{"compound": "InGaZnO4 (amorphous, quench rate = 270 K/ps)", "system": "O atom (bonded to 3 In and 1 Zn; 2.98 Å from the defect) at interstitial H (charge +1; as a hydroxyl; nearest metals In at 2.7 Å, Zn at 2.8 Å, In at 2.8 Å, In at 3.1 Å and In at 3.1 Å)", "method": "r²SCAN", "remark": "not checked against measurements; a learned potential made the glass; includes a lasting rearrangement of the glass; without the cell's charged background, about 0.2 eV higher per unit of positive charge; with the core hole its sign may differ", "O 1s XPS binding energy shift (initial-state approximation) referenced to the mean of all O sites in the defect-free film [eV]": 0.83, "defect-induced initial-state shift in the O 1s binding energy of the same atom [eV]": 0.18}